Computed values

We ran r2SCAN shifted to the HSE06 gap on YAg$_{3}$P$_{2}$S$_{8}$ (space group C2/c, monoclinic) and found that its RI at 589 nm (almost normal to the bc plane) is 2.45, its principal refractive index at 589 nm (axis inclined 5° to c) is 2.52 and its refractive index n$_{b}$ at 589 nm is 2.54.

When NaSn$_{2}$SbCl$_{8}$ (space group P2/m, monoclinic) is calculated with r2SCAN+rVV10 shifted to the HSE06 gap, the refractive index n$_{b}$ at 589 nm is 2.20, the RI at 589 nm (almost normal to the bc plane) is 2.30 and the principal refractive index at 589 nm (axis inclined 6° to c) is 2.30.

When BaSrMgAsP (space group Cmc2$_{1}$, orthorhombic) is calculated with r2SCAN+rVV10 shifted to the HSE06 gap, the refractive index at 589 nm for light polarized along a is 3.40, the refractive index n$_{b}$ at 589 nm is 3.34 and the RI at 589 nm (along c) is 3.43.

When C$_{15}$H$_{19}$NO$_{2}$S (space group P$\bar{1}$, triclinic) is calculated with r2SCAN+rVV10 shifted to the HSE06 gap, the index of refraction at 16° to the a-axis for a wavelength of 589 nm is 1.64, the principal refractive index at 589 nm (axis inclined 5° to c) is 1.84 and the refractive index for 589 nm light polarised at an angle of 35° to the b-axis is 1.93.

We ran r2SCAN shifted to the HSE06 gap on RbLuF4 (space group Cmcm) and found that its refractive index at 589 nm for light polarized along a is 1.41, its refractive index n$_{b}$ at 589 nm is 1.43 and its RI at 589 nm (along c) is 1.41.

We ran r2SCAN shifted to the HSE06 gap on YAgSn$_{2}$S$_{4}$ (space group P2/m, monoclinic) and found that its RI at 589 nm (almost normal to the bc plane) is 3.79, its principal refractive index at 589 nm (axis inclined 3° to c) is 4.10 and its refractive index n$_{b}$ at 589 nm is 4.12.

When C$_{8}$H$_{8}$Br$_{2}$N$_{4}$O$_{2}$Re (space group C2/c, monoclinic) is calculated with r2SCAN+rVV10 shifted to the HSE06 gap, the principal refractive index at 589 nm (axis inclined 12° to c) is 1.80, the refractive index n$_{b}$ at 589 nm is 1.93 and the index of refraction at 10° to the a-axis for a wavelength of 589 nm is 1.97.

When LiGe$_{2}$O$_{2}$(AsO$_{4}$) (space group C2/c, monoclinic) is calculated with r2SCAN shifted to the HSE06 gap, the refractive index n$_{b}$ at 589 nm is 1.85, the index of refraction at 27° to the a-axis for a wavelength of 589 nm is 1.88 and the principal refractive index at 589 nm (axis inclined 43° to c) is 2.00.

When BaAu2GeSe2S2 (space group C2) is calculated with r2SCAN+rVV10 shifted to the HSE06 gap, the RI at 589 nm (almost normal to the bc plane) is 2.76, the refractive index n$_{b}$ at 589 nm is 2.95 and the principal refractive index at 589 nm (axis inclined 5° to c) is 3.00.

When Ca2Ga2SiO6(OH)2 (space group I-42m) is calculated with r2SCAN shifted to the HSE06 gap, the ordinary refractive index at 589 nm is 1.68 and the RI at 589 nm (along c) is 1.67.

We ran r2SCAN shifted to the HSE06 gap on Fr$_{2}$Tl$_{3}$F$_{5}$ (space group C2/m, monoclinic) and found that its index of refraction at 6° to the a-axis for a wavelength of 589 nm is 1.88, its refractive index approximately perpendicular to (001) at a wavelength of 589 nm is 1.90 and its refractive index n$_{b}$ at 589 nm is 1.92.

When CdBe$_{2}$Se$_{3}$ (space group Fdd2, orthorhombic) is calculated with r2SCAN shifted to the HSE06 gap, the refractive index at 589 nm for light polarized along a is 2.56, the refractive index n$_{b}$ at 589 nm is 2.54 and the RI at 589 nm (along c) is 2.50.

We ran r2SCAN+rVV10 shifted to the HSE06 gap on Fe(BC$_{4}$N$_{4}$)$_{2}$·2H$_{2}$O (space group I$\bar{4}$2d, tetragonal) and found that its ordinary refractive index at 589 nm is 1.64 and its RI at 589 nm (along c) is 1.58.

When Ca$_{4}$UN$_{4}$ (space group C2/m, monoclinic) is calculated with r2SCAN shifted to the HSE06 gap, the refractive index for 589 nm light polarised at an angle of 6° to the b-axis is 2.45, the principal refractive index at 589 nm (axis inclined 13° to c) is 2.63 and the index of refraction at 43° to the a-axis for a wavelength of 589 nm is 2.83.

We ran r2SCAN+rVV10 shifted to the HSE06 gap on FrAgUSe3 (space group Cmcm) and found that its refractive index at 589 nm for light polarized along a is 2.67, its refractive index n$_{b}$ at 589 nm is 2.31 and its RI at 589 nm (along c) is 2.84.

We ran r2SCAN+rVV10 shifted to the HSE06 gap on MgC2S2O6F6 (space group R-3) and found that its ordinary refractive index at 589 nm is 1.52 and its RI at 589 nm (along c) is 1.47.

When KHf$_{2}$(PO$_{4}$)$_{3}$ (space group R$\bar{3}$c, rhombohedral) is calculated with r2SCAN shifted to the HSE06 gap, the ordinary refractive index at 589 nm is 1.64 and the RI at 589 nm (along c) is 1.66.

We ran r2SCAN shifted to the HSE06 gap with spin–orbit coupling on PbTe (space group Cm, monoclinic) and found that its refractive index n$_{b}$ at 589 nm is 4.60, its index of refraction at 31° to the a-axis for a wavelength of 589 nm is 4.67 and its principal refractive index at 589 nm (axis inclined 58° to c) is 5.04. As measured, PbTe (Fm-3m) has a refractive index of 5.66 (at 10000 nm, 300 K).

When Sr$_{3}$Ga$_{2}$O$_{6}$ (space group I4/mmm, tetragonal) is calculated with r2SCAN shifted to the HSE06 gap, the ordinary refractive index at 589 nm is 1.94 and the RI at 589 nm (along c) is 1.89.

When C$_{11}$H$_{11}$NO$_{5}$ (space group P$\bar{1}$, triclinic) is calculated with r2SCAN+rVV10 shifted to the HSE06 gap, the index of refraction at 26° to the a-axis for a wavelength of 589 nm is 1.63, the principal refractive index at 589 nm (axis inclined 53° to c) is 1.83 and the refractive index for 589 nm light polarised at an angle of 34° to the b-axis is 2.01.

We ran r2SCAN+rVV10 shifted to the HSE06 gap on Cs$_{3}$Dy$_{3}$ZrS$_{8}$ (space group R$\bar{3}$m, rhombohedral) and found that its ordinary refractive index at 589 nm is 2.40 and its RI at 589 nm (along c) is 2.25.

When KSrP (space group Pnma) is calculated with r2SCAN+rVV10 shifted to the HSE06 gap, the refractive index at 589 nm for light polarized along a is 2.72, the refractive index n$_{b}$ at 589 nm is 2.68 and the RI at 589 nm (along c) is 2.72.

We ran r2SCAN+U shifted to the HSE06 gap on Ba$_{5}$Mo$_{2}$O$_{10}$ (space group Cc, monoclinic) and found that its RI at 589 nm (almost normal to the bc plane) is 2.17, its refractive index n$_{b}$ at 589 nm is 2.19 and its principal refractive index at 589 nm (axis inclined 6° to c) is 2.31.

When Rb$_{2}$YbI$_{4}$ (space group I4/mmm, tetragonal) is calculated with r2SCAN+rVV10 shifted to the HSE06 gap, the ordinary refractive index at 589 nm is 1.79 and the RI at 589 nm (along c) is 1.76.